At the r2SCAN shifted to the HSE06 gap level, triclinic Li8Be5B6O18 (P-1, #2) shows a direct absorption onset at α = 1 μm⁻¹ of 8.36 eV, a calculated absorption onset energy minus bandgap of 0.69 eV, a direct absorption onset at α = 10 μm⁻¹ of 8.99 eV, a direct-transition absorption coefficient α(589 nm) of 0.00 per μm and a limiting efficiency of a 0.5-micrometre-thick solar cell based on the direct absorption spectrum of 0.0 %.
At the r2SCAN+rVV10 shifted to the HSE06 gap level, monoclinic C9H7AgBF4N7 (P21/m, #11) shows a direct absorption onset at α = 1 μm⁻¹ of 3.99 eV, a calculated absorption onset energy minus bandgap of 0.81 eV, a direct absorption onset at α = 10 μm⁻¹ of 4.49 eV, a direct-transition absorption coefficient α(589 nm) of 0.00 per μm and a limiting efficiency of a 0.5-micrometre-thick solar cell based on the direct absorption spectrum of 0.6 %.
At the r2SCAN+rVV10 shifted to the HSE06 gap level, orthorhombic FrBi2Cl7 (francium bismuth chloride) (Cmmm, #65) shows a direct absorption onset at α = 1 μm⁻¹ of 2.88 eV, a calculated absorption onset energy minus bandgap of 0.31 eV, a direct absorption onset at α = 10 μm⁻¹ of 2.97 eV, a direct-transition absorption coefficient α(589 nm) of 0.00 per μm and a limiting efficiency of a 0.5-micrometre-thick solar cell based on the direct absorption spectrum of 5.3 %.
At the r2SCAN+rVV10 shifted to the HSE06 gap level, Na4La3BiS8 (R-3m) shows a direct absorption onset at α = 1 μm⁻¹ of 3.61 eV, a calculated absorption onset energy minus bandgap of 0.44 eV, a direct absorption onset at α = 10 μm⁻¹ of 3.77 eV, a direct-transition absorption coefficient α(589 nm) of 0.00 per μm and a limiting efficiency of a 0.5-micrometre-thick solar cell based on the direct absorption spectrum of 0.7 %.
At the r2SCAN shifted to the HSE06 gap level, triclinic Rb3LiTi7O16 (rubidium lithium titanium oxide) (P1, #1) shows a direct absorption onset at α = 1 μm⁻¹ of 4.62 eV, a calculated absorption onset energy minus bandgap of 0.04 eV, a direct absorption onset at α = 10 μm⁻¹ of 4.98 eV, a direct-transition absorption coefficient α(589 nm) of 0.00 per μm and a limiting efficiency of a 0.5-micrometre-thick solar cell based on the direct absorption spectrum of 0.0 %.
According to r2SCAN shifted to the HSE06 gap, Rb5ErMo4O16 (P2/c) (remark: 4f levels left out) has a direct absorption onset at α = 1 μm⁻¹ of 5.68 eV, a calculated absorption onset energy minus bandgap of 0.08 eV, a direct absorption onset at α = 10 μm⁻¹ of 5.93 eV, a direct-transition absorption coefficient α(589 nm) of 0.00 per μm and a limiting efficiency of a 0.5-micrometre-thick solar cell based on the direct absorption spectrum of 0.0 %.
According to r2SCAN shifted to the HSE06 gap, triclinic SrBi6O20P4 (P-1, #2) has a direct absorption onset at α = 1 μm⁻¹ of 5.02 eV, a calculated absorption onset energy minus bandgap of 0.09 eV, a direct absorption onset at α = 10 μm⁻¹ of 5.23 eV, a direct-transition absorption coefficient α(589 nm) of 0.00 per μm and a limiting efficiency of a 0.5-micrometre-thick solar cell based on the direct absorption spectrum of 0.0 %.
At the r2SCAN shifted to the HSE06 gap level, monoclinic Rb3Sn2S2O8Cl3 (C2/m, #12) shows a direct absorption onset at α = 1 μm⁻¹ of 4.29 eV, a calculated absorption onset energy minus bandgap of 0.40 eV, a direct absorption onset at α = 10 μm⁻¹ of 4.67 eV, a direct-transition absorption coefficient α(589 nm) of 0.00 per μm and a limiting efficiency of a 0.5-micrometre-thick solar cell based on the direct absorption spectrum of 0.0 %.